At the r²SCAN level, Ba$_2$AgGeSi$_2$ (space group No. 69) shows an electrons per atom (filled shells, Ge 4p) of 3.5, a band centre from the Fermi level (filled shells, Ge 4p) of -2.69 eV, an electrons per atom (filled shells, Si 3p) of 3.4 and a band centre from the Fermi level (filled shells, Si 3p) of -2.72 eV.